Simulation summary

crystal, case, method, remark, polar displacement of the metals along the metal-oxygen chain axis [Å]
"NbOFCl monolayer adopting the NbOI2 structure, bridging Cl and F alternating, metals dimerized across Cl", after relaxation of an initially polar structure, LDA, the same calculation in r2SCAN+rVV10 missed its lab check; it has no polar well; another form is lower than the polar one, 0.025